DFT results

amorphous 3:1:1 indium-gallium-zinc oxide, O atom (bonded to 3 In and 1 Ga; 3.16 Å from the defect) at an O vacancy (charge 0; the missing O was bonded to 2 In and 2 Zn; nearest metals Zn at 1.4 Å, Zn at 1.5 Å, In at 2.4 Å, In at 2.6 Å and Zn at 3.6 Å); LAK on r2SCAN geometries (remark: such values missed their lab check; a learned potential made the glass); ¹⁷O C_Q: 3.88 MHz
amorphous 2:1:2 indium-gallium-zinc oxide, O atom (bonded to 2 In and 1 Ga; 3.49 Å from the defect) at an O vacancy holding two H (charge +2; as one H on metal and a hydroxyl; the missing O was bonded to 2 In and 1 Zn; nearest metals In at 1.8 Å, Zn at 2.5 Å, Zn at 2.7 Å, In at 2.8 Å and Zn at 3.2 Å); HSE06 on r2SCAN geometries (remark: such values missed their lab check; a learned potential made the glass; the structure isn't a minimum in HSE06; includes a lasting rearrangement of the glass); ¹⁷O C_Q: 5.65 MHz
aqueous-phase scission of the indium–arsenic bond in In(OH)2(H2O)-AsH2 (a molecular model for InAs) by the OH⁻ ion, reactants plus 2 explicit H2O, etchant conc. 1 M, hydrolysis route; ωB97M-V/SMD//B3LYP-D4 (remark: this method missed its lab check; includes the metal's uptake of water; the metal may hold too few waters); electronic energy of the entrance-channel complex relative to the separated-reactant asymptote: -112.2 kJ/mol; electronic energy of the intermediate relative to the separated reactants (with the bond broken and no new group other than water on the metal): -10.2 kJ/mol; electronic energy ΔE of the second TS (transfer of H) measured from the separated reactants: 14.5 kJ/mol; electronic energy of the product complex relative to the isolated reactants: -49.7 kJ/mol
H-terminated Si(001)-(2×1), reaction CH3(g) + H* → CH4(g) (abstraction by a radical) at a surface Ge atom next to Ge, in-plane supercell area of 2.36 nm²; transition-state theory on HSE06-D3(BJ)//r2SCAN+rVV10 with a ωB97M-V cluster correction (remark: r2SCAN+rVV10 missed its lab check on barriers); log10 of the reaction rate per free site (s⁻¹) from the gas phase at 1 Torr and 400 °C: 4.5; log10 of the reaction rate per free site (s⁻¹) from the gas phase at 1 Torr and 600 °C: 4.6; log10 of the reaction rate per free site (s⁻¹) from the gas phase at 1 Torr and 800 °C: 4.7; log10 of the reaction rate per free site (s⁻¹) from the gas phase at 1 Torr and 1000 °C: 4.8